[r2SCAN+rVV10] amorphous-phase SnO2, reaction Sn-O + HCl → Sn-Cl + H-O of one molecule with one Sn-O bond, at one 1.92 Å bond picked for a low transition state, with the attacked Sn bonded to 6 O, and the leaving O to 2 Sn at an angle of 140° to the bond, in the product (remark: a learned potential made the glass; other bonds change too; the molecule falls apart with no barrier; the attacked bond doesn't fully break): QTAIM charge of the attacked Sn center = 2.51 e, Bader charge on the leaving O atom = -1.30 e, Bader charge of the chlorine from the molecule = -0.56 e, net Bader charge on the transferring H = 0.66 e